crystal, symmetry, case, functional, result
Ni2Pd5, "I4/mmm, No. 139", "(100) surface, 6.7 Å film", PBEsol, calculated energy gap 0.00 eV
ZrMo4, -, "(100) film, about 7 Å thick ({210} on the underlying cubic axes)", vdW-DF2, density of states within about 0.2 eV of the Fermi energy 0.948 states/eV per atom
PNF2, Cmc21, "Mo substituting for P, 1 in 8", TPSSh, calculated widest DOS gap near the Fermi level E_F 2.231 eV; calculated energy gap between occupied and unoccupied states 1.677 eV; net spin magnetic moment per cell 1 μ_B; largest local spin magnetic moment μ_spin 0.775 μ_B
CaCoSb2, "P4/nmm, No. 129", "(100) surface, 8.5 Å film", HISS, density of states within about 0.2 eV of the Fermi energy 0.273 states/eV per atom; spin polarization near the Fermi level -5.96 %; largest local spin magnetic moment μ_spin 2.002 μ_B
Au3C6KNa2, "C2/m, No. 12", -, PBEsol, static dielectric constant 8.8
CoSc, "Pm-3m, No. 221", "(110) surface, 6.5 Å film", LDA, largest local spin magnetic moment μ_spin 0.000 μ_B
AsRhTi, "Pnma, No. 62", "manganese-for-titanium substitution, 1 in 8", r2SCAN, substitutional energy 1.67 eV
Ag2RhSr4, -, "slab cut parallel to the (110) plane, about 13 Å thick (on the ordered crystal's own axes), with Ca for the outermost Sr", r2SCAN, electron work function 2.78 eV